1. boron nitride (space group F4̄3m), B PKA, 184-atom simulation box at 0 K, 4 bonded N neighbours, knock-on along [-1 -0.72 0.65] at 11° to the direction towards one of them, N atom 1.5 Å forward along the recoil axis and 0.3 Å off it: r²SCAN molecular dynamics (remark: not checked against measurements; from the kinematics of one head-on collision with a free atom) minimum xenon ion kinetic energy to reach the recoil threshold for any stable defect 122 eV, threshold electron energy for any lasting knock-on damage 147 keV